Simulation summary

Compound & Symmetry & Theory & net spin moment [μB/atom] \\
\hline
AlV$_2$N & P6$_3$/mmc, No. 194 & r2SCAN & 0.0 \\
Co7Rh3 & C2/m & r2SCAN & 1.7 \\
VCuRbTe$_3$ & P2$_1$/m, No. 11 & r2SCAN+rVV10 & 0.0 \\
CaCoSe$_2$O$_8$ & R-3, No. 148 & r2SCAN+U & 0.2 \\
CaRuO4 & P-1 & r2SCAN & 0.0 \\
Al$_3$Cr$_2$V$_4$C$_3$ & C2/c, No. 15 & r2SCAN & 0.0 \\
RuMgSr$_2$O$_6$ & Fm-3m, No. 225 & r2SCAN & 0.2 \\
C12H17ClN3O6 & Fdd2 & r2SCAN+rVV10 & 0.0 \\